surface reaction CHCCCHO_ads → CCCHO_ads + CH_ads over Mo(110) / harmonic transition-state theory on optB88-vdW//rev-vdW-DF2 (remark: the same calculation in rev-vdW-DF2 missed its lab check on barriers) / log10 of the forward rate constant in s⁻¹ at 200 °C 5.7 / log10 of the forward rate constant in s⁻¹ at 300 °C 7.0 / log10 of the forward rate constant in s⁻¹ at 400 °C 7.9 / log10 of the reverse rate constant in s⁻¹ at 300 °C, per site at unit coverages 2.2
the reaction CH2NH* → CH2* + NH* on Ru(0001) / harmonic transition-state theory on RPBE//rev-vdW-DF2 / log10 of the forward rate constant in s⁻¹ at 200 °C 1.9 / log10 of the forward rate constant in s⁻¹ at 300 °C 4.0 / log10 of the forward rate constant in s⁻¹ at 400 °C 5.4 / log10 of the reverse rate constant in s⁻¹ at 300 °C, per site at unit coverages -3.7 / log10 of the reactive uptake coefficient per gas-surface collision at T = 300 °C -5.0
scission of surface-bound CH3C into surface-bound CH3 and a carbon adatom on the Al termination of Al3Ta(110) / harmonic transition-state theory on rev-vdW-DF2 (remark: this method missed its lab check on barriers) / log10 of the forward rate constant in s⁻¹ at 200 °C -7.1 / log10 of the forward rate constant in s⁻¹ at 300 °C -3.6 / log10 of the forward rate constant in s⁻¹ at 400 °C -1.0
the reaction MoF* + H* → Mo* + HF* on Si-terminated tetragonal MoSi2(112) / harmonic transition-state theory on r²SCAN+rVV10//rev-vdW-DF2 (remark: the same calculation in rev-vdW-DF2 missed its lab check on barriers; the saddle is only one stage's, and another may be higher; DFT didn't follow the whole path) / base-10 logarithm of the per-site forward rate constant in s⁻¹ at 200 °C and unit coverages -10.2 / base-10 logarithm of the per-site forward rate constant in s⁻¹ at 300 °C and unit coverages -6.0 / base-10 logarithm of the per-site forward rate constant in s⁻¹ at 400 °C and unit coverages -3.1 / log10 of the reverse rate constant in s⁻¹ at 300 °C, per site at unit coverages 12.6
dissociation of adsorbed CH3CHC into adsorbed CH2CHC and H on Rh(211) / harmonic transition-state theory on RPBE//rev-vdW-DF2 / log10 of the forward rate constant in s⁻¹ at 200 °C 9.8 / log10 of the forward rate constant in s⁻¹ at 300 °C 10.2 / log10 of the forward rate constant in s⁻¹ at 400 °C 10.5 / log10 of the reverse rate constant in s⁻¹ at 300 °C, per site at unit coverages 7.8
dissociation of adsorbed Ir(CH2CHCHCH2) into adsorbed Ir(CH2CHCCH2) and H on Ir(111) / harmonic transition-state theory on RPBE//rev-vdW-DF2 / log10 of the forward rate constant in s⁻¹ at 200 °C -1.0 / log10 of the forward rate constant in s⁻¹ at 300 °C 1.3 / log10 of the forward rate constant in s⁻¹ at 400 °C 2.8 / log10 of the reverse rate constant in s⁻¹ at 300 °C, per site at unit coverages 6.1
reaction Al(acac)* → Al* + acac* on Al-terminated θ-CuAl2(001) precovered with 10.9 O per nm², 1.46 nm² cell, acac: acetylacetonate / harmonic transition-state theory on r²SCAN+rVV10//rev-vdW-DF2 (remark: the same calculation in rev-vdW-DF2 missed its lab check on clean surfaces' barriers; the surface itself rearranges; the layer rearranges into a lower form than its reference; the layer has a lower arrangement that the search missed; the saddle has no imaginary mode on a rigid slab; counts from the reactant's rearranged layer; the top may be too high, as its layer is in a higher form than the reactant's; may include a further rebuilding of the surface; the barrier may be too low, as DFT didn't follow the whole path) / log10 of the forward rate constant in s⁻¹ at 200 °C -7.7 / log10 of the forward rate constant in s⁻¹ at 300 °C -4.2 / log10 of the forward rate constant in s⁻¹ at 400 °C -1.7
reaction Sc(MeCp)2* → Sc(cyclo[C(CH2)CHCHCHCH])(MeCp)* + H* on Al/Sc-terminated Al3Sc(111) / harmonic transition-state theory on rev-vdW-DF2 (remark: this method missed its lab check on barriers) / log10 of the forward rate constant in s⁻¹ at 200 °C 1.8 / log10 of the forward rate constant in s⁻¹ at 300 °C 3.8 / log10 of the forward rate constant in s⁻¹ at 400 °C 5.2 / log10 of the reverse rate constant in s⁻¹ at 300 °C, per site at unit coverages 3.9
dissociation of adsorbed CH3CH(CH3)O into adsorbed CH3C(CH3)O and H on Cu(111) / harmonic transition-state theory on RPBE//rev-vdW-DF2 / log10 of the forward rate constant in s⁻¹ at 200 °C 3.0 / log10 of the forward rate constant in s⁻¹ at 300 °C 4.9 / log10 of the forward rate constant in s⁻¹ at 400 °C 6.2 / log10 of the reverse rate constant in s⁻¹ at 300 °C, per site at unit coverages 4.0